Calculated properties

At the transition-state theory on optB88-vdW//r²SCAN+rVV10 (no better than guessing on published processes) level, the initial uptake of bis(ethylcyclopentadienyl)ruthenium after the inhibitor benzotriazole (100 Pa; a full layer wherever it stays) on bare Cu(111) versus methylated amorphous SiO2 (a model of SiOCH), with 2.8 Si-CH3 and 1.4 OH per nm² (precursor at 10 Pa) (remark: r2SCAN+rVV10 missed its lab check on sticking probabilities; first steps on ideal surfaces, not a film's selectivity; one patch of a glass that a learned potential made; the limits are for a further step that takes 1 s or no time; the slab may have a lower form; this approach missed its lab check on selectivity; uptake on Cu(111) is rough; uptake on SiOCH may be too high) shows a lower limit of log_10[R_uptake(Cu(111))/R_uptake(SiOCH)] at 150 °C of -29.1 and an upper bound for the uptake rate on Cu(111) relative to that on SiOCH, as log10, at 150 °C of -25.4.

At the RPBE//r²SCAN+rVV10 level, a neutral Sc atom on Al's site in clean (10-10) surface of AlN (surface supercell of 1.23 nm²) (remark: r2SCAN+rVV10 missed its lab check) shows a surface segregation energy referenced to layer 6, negative if favored of -1.16 eV, a segregation energy from the 6th to the 2nd atomic layer, negative if favorable of -0.15 eV, a total-energy difference E_3rd layer − E_6th layer of -0.18 eV and an E_seg, 6th → 4th layer (negative if favorable) of -0.01 eV.

At the HISS + transition-state theory with a kT/h prefactor level, a regular O atom near the interface of amorphous Al2O3 on ZnO(11-20) (1.3 Å into the amorphous Al2O3 from interface 2, total charge +1, reaction: O-H → H on another O, sought towards the channel's middle) (remark: one path at one site in one model; not checked against measurements) shows a zero-point-corrected log10 of the reverse reaction rate in s⁻¹ at 125 °C of 7.6 and a zero-point-corrected log10 of the reverse reaction rate in s⁻¹ at 400 °C of 10.0.

At the scalar-relativistic PBE0 level, the vanadium–iodine neutral-atom pair in isolation (lowest state found, E(AB) − E(A) − E(B)) (remark: not checked against measurements) shows an interatomic potential energy U(r) at r = 0.7 Å of 637.3 eV, an interatomic potential energy U(r) at r = 0.8 Å of 401.9 eV, an interatomic potential energy U(r) at r = 0.9 Å of 264.8 eV, an interatomic potential energy U(r) at r = 1 Å of 176.6 eV, an interatomic potential energy U(r) at r = 1.1 Å of 116.7 eV and an interatomic potential energy U(r) at r = 1.2 Å of 77.15 eV.

At the LAK level, body-centered cubic Nb (after r2SCAN structural relaxation) shows a ⟨vF⟩ of 6.90 ×10⁵ m/s.

According to r²SCAN+rVV10, Cu(111) with adsorbed Si2Cl6 and no other surface species or termination layer (associative (non-dissociative) adsorption at 1.14 nm⁻²) (remark: this method missed its lab check; at best metastable, as a reacted form is lower in r2SCAN+rVV10) has a binding energy to the surface (negative if bound) of -0.67 eV.

According to r²SCAN+rVV10, one In atom on free-standing single-layer h-BN with a one-ring hole of six atoms, mono-H-terminated at its 6 rim atoms (as adsorbed, periodic sheet model with 72 atoms) has an absolute HOMO level on the vacuum scale, atom side of -3.34 eV and an ε_LUMO relative to E_vac on the atom's side of -2.11 eV.

According to B3LYP-D4/C-PCM, the first transition state in the aqueous cleavage of the B-O bond of B(OH)2-OPO(OH)2 (a cluster model of borophosphosilicate glass) by OH⁻ (3 further explicit waters, etchant at 1 mol/L, associative path; at this point: B-O forms) has an interatomic distance r(B-O) for the bond to the departing group of 1.435 Å, a magnitude of the unstable-mode frequency of 220 cm-1, a forming B–O bond distance of 1.983 Å and an angle between the incoming and leaving groups at the reaction center of 99 deg.

At the B2GP-PLYP-D3(BJ)//ωB97X-D3(BJ) level, the dissociation of SnH2(AsH3) into SnH(AsH3) and H in the gas phase (remark: not checked against measurements) shows a bond dissociation energy D_0 of 2.59 eV.

According to HSE06, ScRu3C in Pm-3m (remark: not checked against measurements) has a resistivity–mean free path product, constant-λ approximation of 15.3 ×10⁻¹⁶ Ω m².

According to HSE06-D3(BJ)//r²SCAN+rVV10, the reaction Ga (second layer) + Si (top layer) → Ga (top layer) + Si (second layer) (direct exchange between the top two layers; the two bonded atoms swap places directly, with no adatom or vacancy to help) on bare Si(001)-(2×1) surface, biaxial strain −1.5% (surface supercell of 2.29 nm²) (remark: not checked against measurements; its electronic state is in doubt) has an energy of reaction of -0.52 eV and a reaction energy to the product at the most stable site found of -0.68 eV.

At the CCSD(T)//ωB97X-D3(BJ) level, the gas-phase dissociative electron attachment e⁻ + ZnCl(OEt) → ZnCl + OEt⁻ (remark: not checked against measurements) shows a thermochemical threshold Eth(0 K) of 2.08 eV.

According to B2GP-PLYP-D3(BJ)//ωB97X-D3(BJ), the gas-phase dissociative ionization e⁻ + MoOFCl → MoFCl + O⁺ + 2 e⁻ (remark: not checked against measurements) has a thermochemical threshold Eth(0 K) of 20.58 eV.

At the PBEsol level, wurtzite-structure Al0.67Sc0.33N with 16.7% of its cation sites occupied by Ga ((0001) epitaxial film, +2% biaxial strain, alloy modeled by one Al24Sc16Ga8N48 SQS) (remark: not checked against measurements) shows a unit-cell dimension a of 3.339 Å and a c-axis lattice parameter of 4.895 Å.

At the r²SCAN+rVV10 level, wurtzite AlN with Nd on 4.17% of the cation sites (stress-free, one quasi-random Al46Nd2N48 cell) shows a cell volume normalized per cation site of 21.39 Å3, a unit-cell c/a ratio of 1.601 and a mean u parameter of 0.3819.

At the r²SCAN level, a Zn atom (bonded to 4 O at 1.92 to 2.00 Å) in amorphous oxide of Ga and Zn in the atomic ratio 1:5 (defect-free, melt-quenched sample 2) (remark: such values missed their lab check; a learned potential made the glass) shows a ⁶⁷Zn NMR quadrupolar coupling parameter C_Q of 7.6 MHz and an electric field gradient asymmetry parameter of 0.47.

According to LDA, wurtzite-structure AlN with 8.33% of its cation sites occupied by Nd (zero stress, single Al44Nd4N48 SQS, lowest-energy unconstrained switching path found, 48 f.u. reversed) (remark: not checked against measurements) has an energy barrier to polarisation reversal, ΔEb of 69.5 meV per formula unit.

At the binary-encounter-Bethe (BEB) theory on Hartree-Fock orbitals with an ωB97M-V threshold level, gaseous Ta(SiCl3)Cl4 (name: tetrachloro(trichlorosilyl)tantalum) (remark: not checked against measurements; Hartree-Fock's electronic state may differ from DFT's) shows a total electron-impact ionization cross section at the peak of 26.3 Å² and a peak position of the electron-impact ionization cross section of 72 eV.

According to optB88-vdW//rev-vdW-DF2, the (210) surface of CoSi2 in Fm-3m (outer planes as cut: Si2/Co/Si2/Co at depths of 0.0/0.6/1.2/1.8 Å) (remark: not checked against measurements) has a WF of 5.12 eV. In experiments on CoSi2 (Fm-3m), the work function is 4.4 eV.

According to r²SCAN+rVV10, a free-standing (001) film of 6 cation layers cut from monoclinic (P21/c) ZrO2 (with 4 H2O taken up on each face per 27 Å² cell) (remark: not checked against measurements) has a surface stress σs parallel to the 5.13 Å side of the cell (+ tensile, − compressive) of -0.40 N/m, a surface stress σs perpendicular to the 5.13 Å cell vector (negative if compressive) of 0.30 N/m and a magnitude of the shear component of the surface stress along the 5.13 Å axis of 0.11 N/m.

At the r²SCAN with HSE06 band edges level, a substitutional cerium impurity at the silicon site in alpha-quartz SiO2 in P3221 (under the most favourable growth conditions for the dopant, Δμ_Ce = -6.16 eV and Δμ_Si = -4.05 eV relative to the elemental phases) (remark: not converged with the cell's size; not checked against measurements) shows a defect formation energy of the +1 charge state for EF at the valence band edge of 1.76 eV, a defect formation energy of the 0 charge state for EF at the valence band edge of 2.67 eV, a defect formation energy of the -1 charge state for EF at the valence band edge of 7.82 eV, a defect formation energy of the -2 charge state for EF at the valence band edge of 16.26 eV and a defect formation energy with EF halfway between the VBM and CBM of 2.67 eV.

At the r²SCAN+rVV10//rev-vdW-DF2 level, the surface reaction CH3CH2OH_ads → CH2CH2OH_ads + H_ads on Mo(110) with 5.3 × 10¹⁴ cm⁻² of preadsorbed Br (A = 1.12 nm²) (remark: the same calculation in rev-vdW-DF2 missed its lab check on clean surfaces' barriers; the layer rearranges into a higher form than its reference, and a lower one may exist) shows an activation energy (Ea) relative to the adsorbed reactant state of 1.01 eV and an ETS − E(separately adsorbed products) of 1.12 eV.

According to r²SCAN with HSE06 band edges, a substitutional cerium impurity at the tantalum site in B-Ta2O5 in C2/c (remark: not checked against measurements) has a maximum stable charge state, q_max of 1 e and a lowest stable defect charge state of -2 e.

According to HSE06 on r²SCAN geometries, an O atom (bonded to 2 Ga and 1 Zn; 2.96 Å from the defect) at an O vacancy holding two H (charge +2; as one H on metal and a hydroxyl; the missing O was bonded to 2 Ga and 2 Zn; nearest metals Ga at 1.8 Å, Ga at 1.9 Å, Zn at 2.6 Å, Zn at 3.4 Å and Zn at 3.6 Å) in a-InGaZnO4 (low density, 5.24 g/cc) (remark: such values missed their lab check; a learned potential made the glass; includes a lasting rearrangement of the glass) has a nuclear quadrupole coupling constant C_Q of ¹⁷O of 5.42 MHz.